* amorphous oxide with a metal composition of In:Ga:Zn = 3:1:2, O atom (bonded to 3 In at 2.04 to 2.16 Å), pristine, quenched model 4: r²SCAN with semicore states (remark: such values missed their lab check; a learned potential made the glass) ¹⁷O quadrupole coupling C_Q (eQV_zz/h) 5.02 MHz
* amorphous InGaZnO4 generated with a cooling rate of 270 K/ps, O atom (bonded to 1 In and 2 Ga; 2.68 Å from the defect) at interstitial H (charge +1; as a hydroxyl; nearest metals Zn at 2.6 Å, In at 2.6 Å, In at 2.7 Å, Ga at 3.4 Å and Ga at 3.4 Å): r2SCAN (remark: such values missed their lab check; a learned potential made the glass) ¹⁷O quadrupole coupling C_Q (eQV_zz/h) 5.52 MHz, EFG tensor asymmetry 0.24
* amorphous In-Zn oxide (In:Zn = 1:1), O atom (of a hydroxyl; neighbours In at 2.25 Å (which has 5 O), In at 2.31 Å (5 O), In at 2.50 Å (5 O); H at 0.973 Å; 0.97 Å from the defect) at interstitial H (charge -1; as a hydroxyl; nearest metals In at 2.6 Å, Zn at 2.6 Å, In at 2.6 Å, Zn at 2.7 Å and In at 2.9 Å): LAK on r²SCAN geometries (remark: such values missed their lab check; a learned potential made the glass; it may ionize in a larger cell; metals trap two of the electrons, and in HSE06 such forms are almost never as stable as charge +1) ¹⁷O quadrupole coupling C_Q (eQV_zz/h) -6.68 MHz, EFG tensor asymmetry 0.43
* amorphous oxide with a metal composition of In:Ga:Zn = 1:3:2, O atom (bonded to 1 In and 2 Ga; 2.93 Å from the defect) at an O vacancy holding one H (charge +1; as H on metal; the missing O was bonded to 1 In, 1 Ga and 1 Zn; nearest metals Zn at 1.8 Å, In at 2.2 Å, Ga at 2.7 Å, Zn at 3.3 Å and Zn at 3.7 Å): r2SCAN (remark: such values missed their lab check; a learned potential made the glass) ¹⁷O quadrupole coupling C_Q (eQV_zz/h) 4.90 MHz, EFG tensor asymmetry 0.46
* amorphous In-Ga-Zn oxide (In:Ga:Zn = 1:1:2), O atom (bonded to 2 Ga and 1 Zn; 3.83 Å from the defect) at an O vacancy holding two H (charge 0; as two H on metals; the missing O was bonded to 2 In and 2 Zn; nearest metals Zn at 2.1 Å, Zn at 2.2 Å, In at 2.2 Å, In at 2.5 Å and Zn at 3.5 Å): r2SCAN (remark: such values missed their lab check; a learned potential made the glass) ¹⁷O quadrupole coupling C_Q (eQV_zz/h) 6.01 MHz, EFG tensor asymmetry 0.35